According to rev-vdW-DF2, atomic N on the ferromagnetic Co(0001) surface (the most weakly bound atom of an adsorbed layer of 4.2 N atoms/nm² (2 per cell), with the others left on the surface, most stable site) has a largest N-induced displacement of a host atom (all N atoms in the cell combined) of 0.07 Å and an energy needed to deform the host lattice to accommodate all N atoms in the cell of 0.14 eV.